{"compound": "gaseous InH2(NHMe)⁺", "system": "doublet, cation of: dihydrido(methylamido)indium", "method": "ωB97X-D3(BJ)", "In-H distance (center to ligand) [Å]": 1.674, "In-N distance [Å]": 2.270, "H-In-H angle [degrees]": 156, "smallest H-In-N angle [degrees]": 101, "largest H-In-N angle [degrees]": 104}
{"compound": "gaseous InH3(NCMe)", "system": "name: (acetonitrile)trihydridoindium", "method": "ωB97X-D3(BJ)", "In-H distance (center to ligand) [Å]": 1.729, "In-N distance [Å]": 2.414, "H-In-H angle [degrees]": 119, "H-In-N angle [degrees]": 96}
{"compound": "gaseous InH2(OH2)⁺", "system": "singlet, cation of: aquadihydridoindium", "method": "ωB97X-D3(BJ)", "In-H distance (center to ligand) [Å]": 1.665, "In-O distance [Å]": 2.269, "H-In-H angle [degrees]": 164, "H-In-O angle [degrees]": 98}
{"compound": "gaseous InHEt⁻", "system": "singlet, anion of: ethylhydridoindium", "method": "ωB97X-D3(BJ)", "In-H distance (center to ligand) [Å]": 1.892, "In-C distance (center to ligand) [Å]": 2.283, "C-In-H angle [degrees]": 93}
{"compound": "gaseous InH(OMe)", "system": "name: hydrido(methoxo)indium", "method": "ωB97X-D3(BJ)", "In-H distance (center to ligand) [Å]": 1.757, "In-O distance [Å]": 1.994, "H-In-O angle [degrees]": 113}
{"compound": "gaseous InH", "method": "PBE0-D3(BJ)", "In-H distance (centre to ligand) [Å]": 1.851, "intrinsic atomic orbital charge on the central In [e]": 0.24, "Bader charge on the central In [e]": 0.50}
{"compound": "gaseous InHCl2", "system": "name: dichlorohydridoindium", "method": "ωB97X-D3(BJ)", "In-H distance [Å]": 1.689, "In-Cl distance (center to ligand) [Å]": 2.304, "Cl-In-Cl angle [degrees]": 112, "Cl-In-H angle [degrees]": 124}
{"compound": "gaseous InH2(NEtMe)⁺", "system": "doublet, cation of: (ethylmethylamido)dihydridoindium", "method": "ωB97X-D3(BJ)", "In-H distance (center to ligand) [Å]": 1.681, "In-N distance [Å]": 2.234, "H-In-H angle [degrees]": 150, "H-In-N angle [degrees]": 105}
{"compound": "gaseous InH2(OH)⁺", "system": "doublet, cation of: dihydrido(hydroxo)indium", "method": "ωB97X-D3(BJ)", "In-H distance (center to ligand) [Å]": 1.663, "In-O distance [Å]": 2.366, "H-In-H angle [degrees]": 168, "H-In-O angle [degrees]": 96}
{"compound": "gaseous InH3(py)", "system": "py: pyridine", "method": "PBE0-D3(BJ)", "In-H distance (centre to ligand) [Å]": 1.737, "In-N distance (centre to ligand) [Å]": 2.360, "intrinsic atomic orbital charge on the central In [e]": 0.40, "Bader charge on the central In [e]": 1.14}
{"compound": "gaseous InH(NEtMe)⁻", "system": "singlet, anion of: (ethylmethylamido)hydridoindium", "method": "ωB97X-D3(BJ)", "In-H distance (center to ligand) [Å]": 1.891, "In-N distance [Å]": 2.153, "H-In-N angle [degrees]": 93}
{"compound": "gaseous InH3(C2H4)", "method": "PBE0-D3(BJ)", "In-H distance (centre to ligand) [Å]": 1.729, "In-C distance (centre to ligand) [Å]": 2.816, "intrinsic atomic orbital charge on the central In [e]": 0.44, "Bader charge on the central In [e]": 1.08}
{"compound": "gaseous InH2(AsH3)", "system": "name: (arsine)dihydridoindium", "method": "ωB97X-D3(BJ)", "In-H distance (center to ligand) [Å]": 1.744, "In-As distance [Å]": 2.806, "As-In-H angle [degrees]": 95, "H-In-H angle [degrees]": 121}
{"compound": "gaseous InH2(NHtBu)⁺", "system": "doublet, cation of: (tert-butylamido)dihydridoindium", "method": "ωB97X-D3(BJ)", "In-H distance (center to ligand) [Å]": 1.680, "In-N distance [Å]": 2.233, "H-In-H angle [degrees]": 151, "H-In-N angle [degrees]": 105}
{"compound": "gaseous InH⁻", "system": "doublet, anion of: indium monohydride", "method": "ωB97X-D3(BJ)", "In-H distance [Å]": 1.877}
{"compound": "gaseous [InH2(OMe)]2", "method": "PBE0-D3(BJ)", "In-H distance (centre to ligand) [Å]": 1.714, "In-O distance (centre to ligand) [Å]": 2.158, "intrinsic atomic orbital charge on the central In [e]": 0.81, "Bader charge on the central In [e]": 1.39, "distance between the two central atoms [Å]": 3.334}
{"compound": "gaseous InH2(NiPr2)⁻", "system": "doublet, anion of: (diisopropylamido)dihydridoindium", "method": "ωB97X-D3(BJ)", "In-H distance (center to ligand) [Å]": 1.789, "In-N distance [Å]": 2.156, "H-In-H angle [degrees]": 112, "smallest H-In-N angle [degrees]": 105, "largest H-In-N angle [degrees]": 108}
{"compound": "gaseous InH2Br⁻", "system": "doublet, anion of: bromodihydridoindium", "method": "ωB97X-D3(BJ)", "In-H distance (center to ligand) [Å]": 1.778, "In-Br distance [Å]": 2.637, "Br-In-H angle [degrees]": 104, "H-In-H angle [degrees]": 114}
{"compound": "gaseous InH2F", "system": "name: fluorodihydridoindium", "method": "ωB97X-D3(BJ)", "In-H distance (center to ligand) [Å]": 1.698, "In-F distance [Å]": 1.964, "F-In-H angle [degrees]": 111, "H-In-H angle [degrees]": 138}
{"compound": "gaseous InH(NEtMe)⁺", "system": "singlet, cation of: (ethylmethylamido)hydridoindium", "method": "ωB97X-D3(BJ)", "In-H distance (center to ligand) [Å]": 1.647, "In-N distance [Å]": 1.926, "H-In-N angle [degrees]": 178}
{"compound": "gaseous InH2(NiPr2)", "method": "PBE0-D3(BJ)", "In-H distance (centre to ligand) [Å]": 1.713, "In-N distance (centre to ligand) [Å]": 2.024, "intrinsic atomic orbital charge on the central In [e]": 0.63, "Bader charge on the central In [e]": 1.22}
{"compound": "gaseous InHEt⁺", "system": "singlet, cation of: ethylhydridoindium", "method": "ωB97X-D3(BJ)", "In-H distance (center to ligand) [Å]": 1.669, "In-C distance (center to ligand) [Å]": 2.095, "C-In-H angle [degrees]": 179}